| formula | symmetry | functional | formation enthalpy [eV atom⁻¹] |
|---|---|---|---|
| tetragonal intermetallic ScZrBi | #129 | MACE-MPA-0 (machine-learned potential) | -0.49 |
| In4GeBi2S | I-42m | r2SCAN | -0.16 |